First-principles data

1. β-Ga2O3 (C2/m) with Al on 4.17% of the Ga sites (1.6×10²¹ cm⁻³), periodic array of neutral dopants, site beside 6 O, at the undoped r2SCAN lattice, site symmetry m, no spin-orbit coupling: LAK on r2SCAN geometries (remark: not checked against measurements) calculated bandgap of the undoped material 3.243 eV
2. NiSi (Pnma), Li on Ni's site, rich limits set by the pure elements or spontaneous vacancies, ignoring other compounds: RPBE on r2SCAN geometries (remark: not checked against measurements) defect formation energy of dissolved Li, Ni-rich chemical potentials, bulk Li reference 1.60 eV, defect formation energy of dissolved Li, Si-rich chemical potentials, bulk Li reference 0.68 eV
3. Be (P6_3/mmc), shear displacement of 1/3[-12-10] across the (10-10) slip plane: r²SCAN (remark: not checked against measurements) unstable stacking fault energy γ_usf with relaxation only normal to the slip plane 1092 mJ/m², fractional slip displacement at the energy maximum, relaxed only along the plane normal 0.5, theoretical shear strength from the maximum slope of the γ-surface slip path, with relaxation only perpendicular to the slip plane 15.77 GPa
4. Ir self-diffusion along the Σ5 (001) twist grain boundary in fcc Ir: r²SCAN (remark: this method missed its lab check; may depend on the cell's width) SIA formation energy of Ir 2.68 eV
5. gas-phase dissociative ionization e⁻ + HfCl3(OiPr) → HfCl2(OiPr) + Cl⁺ + 2 e⁻: ωB97M-V//ωB97X-D3(BJ) (remark: not checked against measurements) 0 K thermochemical threshold energy 18.30 eV
6. polar orthorhombic (Pca21) HfO2 with Gd on 6.25% of the cation sites and compensating vacancies on 1.56% of the O sites, (001) film at -3% biaxial strain, one quasi-random Hf30Gd2O63 cell, single domain, axis 1 the long one and 3 along the polarization as counted from fluorite: LDA (remark: not checked against measurements) stiffness coefficient C44 93 GPa, stiffness coefficient C55 100 GPa, stiffness coefficient C66 146 GPa
7. reaction of Si(CH3)4 with HCOOH to form Si(CH3)3(OCHO) and CH4 in the gas phase: r2SCAN-D4//ωB97X-D3(BJ) reaction enthalpy ΔH_r (298 K) -110.9 kJ/mol
8. pair of neutral Mo and Rh atoms in vacuum, lowest electronic state found, head-on collision, by centre-of-mass energy: scalar-relativistic LDA (remark: not checked against measurements) minimum interatomic separation R_min in a collision at 1000 eV 0.682 angstrom, minimum interatomic separation R_min in a collision at 3000 eV 0.4836 angstrom
9. gas-phase reaction AlEtCl2 → AlHCl2 + C2H4: transition-state theory on ωB97M-V//PBE0-D3(BJ) (remark: not checked against measurements) base-10 logarithm of the high-pressure limiting rate constant (in s⁻¹) at 200 °C -5.0, base-10 logarithm of the high-pressure limiting rate constant (in s⁻¹) at 300 °C -1.9, base-10 logarithm of the high-pressure limiting rate constant (in s⁻¹) at 400 °C 0.3
10. low-cristobalite SiO2(101) carrying 4.9 single silanol (≡Si–OH) sites per nm², etch step (*O)3SnF + HF(g) + H2O(g) → (*O)2SnF2···*OH + H2O(g) (HF adding across the Sn-O back bond, with H2O as the proton's relay; Sn in place of the reacting Si atom), 1.63 nm² cell: r2SCAN+rVV10 (remark: not checked against measurements) E(slab with both reactants co-adsorbed) − E(slab) − ΣE(isolated molecules) -1.84 eV, energy of reaction for infinitely separated reactants and products -0.90 eV, E(separated products) − E(separated reactants) at the best site found -0.99 eV, reaction energy ΔE_r (free reactants to adsorbed products, desorption excluded) -1.78 eV, desorption energy E_des of the volatile product 0.88 eV
11. interstitial O in amorphous InGaZnO4 (cooled at 270 K/ps), at a site where it rests at charge 0 as a peroxide ion, with O bonded to Zn at 1.91 Å, Zn at 1.98 Å, and O bonded to Ga at 1.91 Å, Zn at 2.16 Å: HSE (remark: a learned potential made the glass; not checked against measurements, and a related check on crystals missed; one site in one model) (0/2-) defect level above the top of the valence band 1.58 eV
12. orthorhombic Pca2₁ HfO2, (001) film at -2% biaxial strain, uniform polarization reversal with the polar and spacer layers swapping roles: r2SCAN+rVV10 average anion displacement relative to the cations 0.602 angstrom, path-averaged dynamical charge of the anion -2.02 e
13. 4-atom Sb cluster on the Ti(0001) surface, lowest heaped or upright form: GGA-PBEsol (remark: the program warned about an electronic state; the slab's magnetism may be an artefact) shortest Sb-Sb bond length in the cluster 2.65 angstrom, nearest-neighbor distance to a surface Ti atom 2.71 angstrom, Hirshfeld net spin population N↑ − N↓ of the cluster 0.0 Bohr magnetons, E_adh, frozen free-cluster reference (positive = bound) 7.68 eV
14. Gd-doped wurtzite AlN with Gd on 33.3% of cation sites, (0001) film at -3% biaxial strain, one quasi-random Al32Gd16N48 cell: LDA (remark: the same calculation in r2SCAN+rVV10 missed its lab check) ε_∞,⊥ 5.99, ε_zz^∞ (z ∥ c) 6.00
15. gaseous NH2Br, name: bromoamine: ωB97X-D3(BJ) centre-to-ligand N–H distance 1.016 angstrom, d(N–Br) 1.880 angstrom, Br–N–H interatomic angle 104 degrees, ∠H–N–H 106 degrees
16. the gas-phase dissociative electron attachment e⁻ + [ZnF2]2 → ZnF2⁻ + ZnF2: r2SCAN-D4//ωB97X-D3(BJ) (remark: not checked against measurements) 0 K thermochemical threshold energy 0.31 eV
17. sapphire (Al2O3), Al vacancy, net spin 1 μB at charge -2 and 0 μB at charge -3: HISS (remark: the carrier changes its orbital on the way; such barriers missed their lab check, and real ones can be far lower) Marcus barrier for hole capture in charge state -3 0.09 eV
18. wurtzite ZnO (P63mc), In on Zn's site, charge +1, atom: O with 3 Zn at 2.00 to 2.02 Å and 1 In at 2.06 Å, 2.1 Å from the defect: PBEsol ΔSCF on r2SCAN geometries (remark: such values missed their lab check) O 1s core-level binding energy shift from the defect-free crystal 0.72 eV
19. bare Cu(111) slab, reaction Hf(NEtMe)4 → C12H31HfN4* + H* (by C-H scission; Hf(NEtMe)4 = tetrakis(ethylmethylamido)hafnium) at a full inhibitor layer of ethanol (bound by EtOH → C2H5O* + ½ H2; 4.7 per nm²), less one molecule per cell,, 1.48 nm² cell: rev-vdW-DF2//r2SCAN+rVV10 (remark: not checked against measurements; a product has no bond to the surface, and might desorb) reaction energy from the separated reactants to the adsorbed products 0.30 eV
20. Cu native-oxide surrogate, Cu2O(100) with 5.6 bridging OH per square nanometer, reaction [C6H6N]* + HfCl4 → Cl* + [C6H6N]HfCl3 at a full inhibitor layer of aniline (bound by aniline + OH* → C6H6N* + H2O; 4.2 per nm²), 1.43 nm² cell, gas at 10 Pa: transition-state theory on rev-vdW-DF2//r2SCAN+rVV10 (remark: not checked against measurements; from a constrained structure, not a true saddle; with estimated vibrations) Arrhenius activation energy of the reaction from the adsorbed state at 250 °C 1.62 eV, log10(k/s⁻¹) from the adsorbed state at 250 °C -3.0, lg of the reactive collision probability at the surface at 250 °C -17.3
21. 4H-SiC (P6_3mc), Ti interstitial defect, net spin 1 μB at charge +3 and 2 μB at charge +2: DD-r2SCAN + one-dimensional multiphonon theory with HSE06 coupling (remark: the carrier changes its orbital on the way; from an extrapolated curve; the repulsion is overstated; such values missed their lab check badly, and real capture can be far faster) direct non-radiative multiphonon capture cross-section for holes at 300 K, defect initially in charge state +2 7.6e-21 cm²
22. amorphous In-Ga-Zn oxide (In:Ga:Zn = 1:1:2), Zn atom (bonded to 4 O; 3.79 Å from the defect) at an O vacancy holding one H (charge +1; as H on metal; the missing O was bonded to 1 In, 1 Ga and 2 Zn; nearest metals Zn at 1.9 Å, Ga at 1.9 Å, In at 2.2 Å, Zn at 2.4 Å and In at 3.4 Å): HSE06 on r2SCAN geometries (remark: such values missed their lab check; a learned potential made the glass) ⁶⁷Zn quadrupole coupling constant (C_Q) 36.0 MHz
23. wurtzite GaN with Sr on 8.33% of the cation sites and Ti on 8.33% of the cation sites, stress-free, one quasi-random Ga40Sr4Ti4N48 cell, uniform polarization reversal through the layered hexagonal structure: GGA-PBEsol (remark: not checked against measurements) polarisation switching barrier 364.6 meV per formula unit, energy of the switched state referenced to the as-built state, dopants staying on the same sites 12.3 meV per formula unit, P_s = ΔP/2 along the c axis 126.6 μC cm⁻²
24. the reaction SiHF* → SiH* + F* on Mo(110): RPBE//rev-vdW-DF2 activation energy (E_a) relative to the adsorbed reactant state 0.99 eV
25. amorphous In-Ga-Zn oxide (In:Ga:Zn = 1:1:4), O atom (bonded to 2 In and 1 Zn; 2.78 Å from the defect) at an O vacancy holding one H (charge +1; as H on metal; the missing O was bonded to 1 In, 1 Ga and 2 Zn; nearest metals Ga at 1.9 Å, Zn at 2.0 Å, In at 2.5 Å, Zn at 2.6 Å and Zn at 3.3 Å): r²SCAN (remark: not checked against measurements; a learned potential made the glass; without the cell's charged background, about 0.2 eV higher per unit of positive charge; with the core hole its sign may differ) initial-state ΔBE(O 1s) vs. the O mean in the defect-free film -0.44 eV, O 1s binding energy shift without final-state effects, relative to the same atom in the absence of the defect 0.29 eV
26. pair of neutral Mn and Se atoms in vacuum, lowest electronic state found, the interaction energy over the bare nuclei's repulsion: scalar-relativistic r2SCAN (remark: not checked against measurements) screening function at r = 0.6 Å 0.0377, screening function at r = 0.7 Å 0.0264, screening function at r = 0.8 Å 0.0184, screening function at r = 0.9 Å 0.0127, screening function at r = 1 Å 0.00871, screening function at r = 1.1 Å 0.00600
27. one Zr atom on a free-standing 1H-MoS2 sheet missing one complete MoS_6 trigonal prism, where it lands: r2SCAN+rVV10 net atomic charge of Zr from Bader analysis 1.57 e, site-projected moment of Zr (Hirshfeld scheme) 0.10 Bohr magnetons, M_tot 2 Bohr magnetons, minimum Zr–S distance 2.66 angstrom, minimum Zr–Mo distance 3.03 angstrom
28. hydrogen-terminated silicon (111) with one hydrogen atom on each outermost silicon atom, F atom (bonded to Si of the surface) of reacted NF3 (split into F2N (on Si) and F (on Si)), coverage 0.87 per nm²: r2SCAN ΔSCF on r2SCAN+rVV10 geometries (remark: other products may be lower) F 1s core ionization energy (relative to the vacuum level of the surface with no adsorbate, calibrated using one experimental peak) 690.42 eV
29. O vacancy capturing one H in amorphous Ga-Zn-O (Ga:Zn = 1:1), mean over sites: HISS (remark: a learned potential made the glass; not checked against measurements) easiest single-hop barrier for conversion of metal-bound hydrogen to hydroxyl, charge state +1 1.73 eV, lowest E_m for one H jump from metal to metal, charge +1 2.05 eV
30. pair of neutral N and Pd atoms in vacuum, lowest electronic state found: scalar-relativistic r2SCAN gap from the lowest to the next electron configuration found with the atoms 0.15 Å apart 0.25 eV, gap from the lowest to the next electron configuration found with the atoms 0.2 Å apart 0.85 eV, gap from the lowest to the next electron configuration found with the atoms 0.6 Å apart 0.12 eV, gap from the lowest to the next electron configuration found with the atoms 0.7 Å apart 0.37 eV, gap from the lowest to the next electron configuration found with the atoms 0.8 Å apart 0.36 eV, gap from the lowest to the next electron configuration found with the atoms 0.9 Å apart 0.23 eV
31. Al0.75Sc0.25N in the flat-layer P6_3/mmc-type hexagonal structure (planarity imposed), 2.08% of cation sites occupied by B, stress-free, one quasi-random Al35Sc12BN48 cell: r2SCAN+rVV10 (remark: not checked against measurements) unit-cell edge length a 3.371 angstrom, c-axis lattice constant 4.282 angstrom
32. reaction 2 Ru(dmbd)(CO)3(g) + 3 SiHCl3(g) → Ru2Si3(s) + 6 C2H2(g) + 6 CO(g) + H2(g) + 9 HCl(g), dmbd: 2,3-dimethylbutadiene: ωB97M-V with measured sublimation enthalpies and rev-vdW-DF2's formation energy of the solid (remark: this method missed its lab check) heat of reaction at 298 K (ΔH) 20.46 eV